According to r²SCAN, from the optical spectrum, BaCd<sub>2</sub>Sn<sub>2</sub> (space group I4/mmm, no. 139) has a plasma frequency of the Drude term of 5.44 eV.
At the r²SCAN+rVV10, from the optical spectrum level, Ca<sub>3</sub>PbF<sub>4</sub> (space group P4/mmm, no. 123) shows a plasma frequency of the Drude term of 4.32 eV.